Computed values

r2SCAN-D4/SMD//B3LYP-D4 with 12 explicit outer waters predicts that [Hf(OH)4(H2O)2](aq) + C6H6O2 ⇌ [Hf(C6H4O2)(OH)2(H2O)2](aq) + 2 H2O (ligand, in any protonation state: catecholate) (remark: not checked against measurements, and ωB97M-V/SMD's mean absolute error on binding constants is 1.8 log units) has a log K_eq at 25 °C of 6.4. ωB97M-V/SMD//B3LYP-D4 with no outer waters gives the aqueous equilibrium [MoO4]²⁻ + C2H2O4 ⇌ [MoO3(C2O4)]²⁻ + H2O (ligand, in any protonation state: oxalate) (remark: not checked against measurements, and ωB97M-V/SMD's mean absolute error on binding constants is 8.1 log units) a log K_eq at 25 °C of 13.4 and a standard Gibbs free energy change for the reaction at 25 °C of -76.7 kJ mol⁻¹. DLPNO-CCSD(T)/CBS//B3LYP-D4 plus ωB97M-V/SMD solvation with no outer waters gives the aqueous equilibrium [Ti(OH)4(H2O)2] + C2H2O4 ⇌ [Ti(C2O4)(OH)2(H2O)2] + 2 H2O (ligand, in any protonation state: oxalate) (remark: not checked against measurements, and ωB97M-V/SMD's mean absolute error on binding constants is 8.1 log units) a log K_eq at 25 °C of 15.8. LC-ωPBE-D3(BJ)/SMD//B3LYP-D4 with no outer waters gives the substitution step from [TaO(OH)3(H2O)2] + HNO2 to [Ta(NO2)(OH)4(H2O)] + H2O in water (ligand, in any protonation state: nitrite) (remark: not checked against measurements, and ωB97M-V/SMD's mean absolute error on binding constants is 8.1 log units) a log K_eq at 25 °C of 5.0. ωB97M-V/SMD//B3LYP-D4 with 12 explicit outer waters plus a DLPNO-CCSD(T) correction found without them gives [SiF3(OH)3]²⁻ + HF ⇌ [SiF4(OH)2]²⁻ + H2O in water (remark: not checked against measurements, and ωB97M-V/SMD's mean absolute error on binding constants is 1.8 log units) a log K_eq at 25 °C of 6.6. ωB97M-V/SMD//B3LYP-D4 with 12 explicit outer waters plus a DLPNO-CCSD(T) correction found without them predicts that the aqueous equilibrium [GeF(OH)3(H2O)] + HF ⇌ [GeF2(OH)2(H2O)2] (remark: not checked against measurements, and ωB97M-V/SMD's mean absolute error on binding constants is 1.8 log units) has a log K_eq at 25 °C of -1.9. ωB97M-V/SMD//B3LYP-D4 with 12 explicit outer waters predicts that the substitution step from [WO2F2(H2O)2] + HF to [WOF3(OH)(H2O)] + H2O in water (remark: not checked against measurements, and ωB97M-V/SMD's mean absolute error on binding constants is 1.8 log units) has a log K_eq at 25 °C of -0.2 and a standard Gibbs free energy change for the reaction at 25 °C of 1.4 kJ mol⁻¹. LC-ωPBE-D3(BJ)/SMD//B3LYP-D4 with no outer waters predicts that [MoOF5(OH)]²⁻ + HF ⇌ [MoOF6]²⁻ + H2O in water (remark: not checked against measurements, and ωB97M-V/SMD's mean absolute error on binding constants is 8.1 log units) has a log K_eq at 25 °C of 7.1. PBE0-D3(BJ)/SMD//B3LYP-D4 with 12 explicit outer waters predicts that the reaction [PtCl2(OH)4]²⁻ + Cl⁻ + H⁺ ⇌ [PtCl3(OH)3]²⁻ + H2O in aqueous solution (remark: not checked against measurements, and ωB97M-V/SMD's mean absolute error on binding constants is 1.8 log units) has a log K_eq at 25 °C of 5.4. DLPNO-CCSD(T)/CBS//B3LYP-D4 plus ωB97M-V/SMD solvation with no outer waters predicts that [SiF(OH)4]⁻ + HF = [SiF2(OH)3]⁻ + H2O (aqueous) (remark: not checked against measurements, and ωB97M-V/SMD's mean absolute error on binding constants is 8.1 log units) has a log K_eq at 25 °C of 11.4. ωB97M-V/SMD//B3LYP-D4 with no outer waters gives the aqueous equilibrium [VOF(OH)(H2O)3]⁺ + HF ⇌ [VOF2(H2O)3]⁺ + H2O (remark: not checked against measurements, and ωB97M-V/SMD's mean absolute error on binding constants is 8.1 log units) a log K_eq at 25 °C of 0.9 and a standard Gibbs free energy change for the reaction at 25 °C of -5.4 kJ mol⁻¹. DLPNO-CCSD(T)/CBS//B3LYP-D4 plus ωB97M-V/SMD solvation with no outer waters predicts that [NbF5(OH)]⁻ + HF = [NbF6]⁻ + H2O (aqueous) (remark: not checked against measurements, and ωB97M-V/SMD's mean absolute error on binding constants is 8.1 log units) has a log K_eq at 25 °C of 6.6. r2SCAN-D4/SMD//B3LYP-D4 with no outer waters gives the aqueous equilibrium [SbF2(OH)4]⁻ + HF ⇌ [SbF3(OH)3]⁻ + H2O (remark: not checked against measurements, and ωB97M-V/SMD's mean absolute error on binding constants is 8.1 log units) a log K_eq at 25 °C of 6.9. PBE0-D3(BJ)/SMD//B3LYP-D4 with 12 explicit outer waters predicts that the substitution step from [Hf(H3SiO4)(OH)3(H2O)2] + H4SiO4 to [Hf(H3SiO4)2(OH)2(H2O)2] + H2O in water (ligand, in any protonation state: silicate) (remark: not checked against measurements, and ωB97M-V/SMD's mean absolute error on binding constants is 1.8 log units) has a log K_eq at 25 °C of 4.9. PBE0-D3(BJ)/SMD//B3LYP-D4 with 12 explicit outer waters predicts that [SbCl(OH)3]⁻(aq) + Cl⁻(aq) + H⁺(aq) ⇌ [SbCl2(OH)2]⁻(aq) + H2O (remark: not checked against measurements, and ωB97M-V/SMD's mean absolute error on binding constants is 1.8 log units) has a log K_eq at 25 °C of 1.4. ωB97M-V/SMD//B3LYP-D4 with no outer waters predicts that [Ti(OH)4(H2O)2](aq) + C7H5NO4 ⇌ [TiO(C7H3NO4)(H2O)3](aq) + 2 H2O (ligand, in any protonation state: dipicolinate) (remark: not checked against measurements, and ωB97M-V/SMD's mean absolute error on binding constants is 8.1 log units) has a log K_eq at 25 °C of 15.4 and a standard Gibbs free energy change for the reaction at 25 °C of -88.1 kJ mol⁻¹. r2SCAN-D4/SMD//B3LYP-D4 with 12 explicit outer waters predicts that the aqueous equilibrium [WO2F(OH)2(H2O)]⁻ + HF ⇌ [WO2F2(OH)(H2O)]⁻ + H2O (remark: not checked against measurements, and ωB97M-V/SMD's mean absolute error on binding constants is 1.8 log units) has a log K_eq at 25 °C of 1.0. ωB97M-V/SMD//B3LYP-D4 with no outer waters and a literature proton hydration energy gives the ligand exchange [Ti(OH)4(H2O)2] + HCO3⁻ + H⁺ → [Ti(HCO3)(OH)3(H2O)2] + H2O in water (ligand, in any protonation state: carbonate) (remark: not checked against measurements, and ωB97M-V/SMD's mean absolute error on binding constants is 8.1 log units) a log K_eq at 25 °C of 7.7 and a standard Gibbs free energy change for the reaction at 25 °C of -43.8 kJ mol⁻¹. PBE0-D3(BJ)/SMD//B3LYP-D4 with no outer waters predicts that the aqueous equilibrium [TeO(OH)5]⁻ + C2H2O4 ⇌ [TeO(C2O4)(OH)3]⁻ + 2 H2O (ligand, in any protonation state: oxalate) (remark: not checked against measurements, and ωB97M-V/SMD's mean absolute error on binding constants is 8.1 log units) has a log K_eq at 25 °C of 6.6. ωB97M-V/SMD//B3LYP-D4 with 12 explicit outer waters predicts that the substitution step from [Sn(OH)4(H2O)2] + HF to [SnF(OH)3(H2O)2] + H2O in water (remark: not checked against measurements, and ωB97M-V/SMD's mean absolute error on binding constants is 1.8 log units) has a log K_eq at 25 °C of 3.8 and a standard Gibbs free energy change for the reaction at 25 °C of -21.6 kJ mol⁻¹. ωB97M-V/SMD//B3LYP-D4 with 12 explicit outer waters predicts that [Ti(OH)4(H2O)2](aq) + C2H8O7P2 ⇌ [TiO(C2H6O7P2)(H2O)3](aq) + 2 H2O (ligand, in any protonation state: 1-hydroxyethane-1,1-diphosphonate) (remark: not checked against measurements, and ωB97M-V/SMD's mean absolute error on binding constants is 1.8 log units) has a log K_eq at 25 °C of 14.0 and a standard Gibbs free energy change for the reaction at 25 °C of -79.6 kJ mol⁻¹. r2SCAN-D4/SMD//B3LYP-D4 with no outer waters predicts that the aqueous equilibrium [ReO2(O2)(OH)(H2O)] + H2O2 ⇌ [ReO3(HO2)(H2O2)(H2O)] (ligand, in any protonation state: peroxide) (remark: not checked against measurements, and ωB97M-V/SMD's mean absolute error on binding constants is 8.1 log units) has a log K_eq at 25 °C of -2.6. ωB97M-V/SMD//B3LYP-D4 with no outer waters predicts that the aqueous equilibrium [Hf(HO2)(O2)(OH)3(H2O)]²⁻ + H2O2 ⇌ [Hf(HO2)2(O2)(OH)2]²⁻ + 2 H2O (ligand, in any protonation state: peroxide) (remark: not checked against measurements, and ωB97M-V/SMD's mean absolute error on binding constants is 8.1 log units) has a log K_eq at 25 °C of 3.3 and a standard Gibbs free energy change for the reaction at 25 °C of -18.7 kJ mol⁻¹. PBE0-D3(BJ)/SMD//B3LYP-D4 with 12 explicit outer waters predicts that the aqueous equilibrium [TaO(OH)3(H2O)2] + CH3O3S⁻ + H⁺ ⇌ [Ta(CH3O3S)(OH)4(H2O)] + H2O (ligand, in any protonation state: methanesulfonate) (remark: not checked against measurements, and ωB97M-V/SMD's mean absolute error on binding constants is 1.8 log units) has a log K_eq at 25 °C of 3.5.